{"compound": "SiOCH model surface of methylated a-SiO2 (2.8 Si-CH3/nm², 1.4 OH/nm²)", "system": "reaction O-H* + RuCp2 → O-Ru(C5H5)* + CpH (RuCp2 = bis(cyclopentadienyl)ruthenium) at a full inhibitor layer of acetic acid (bound by AcOH + OH* → C2H3O2* + H2O; 0.7 per nm²), surface cell area 1.45 nm²", "method": "r2SCAN+rVV10", "remark": "one patch of a glass that a learned potential made; the slab may have a lower form", "Bader net atomic charge of the reacting O at the saddle point [e]": -1.44, "Bader net atomic charge of the reacting H at the saddle point [e]": 0.41, "Bader net atomic charge of the reacting Ru at the saddle point [e]": 0.82, "Bader net atomic charge of the reacting C at the saddle point [e]": -0.17}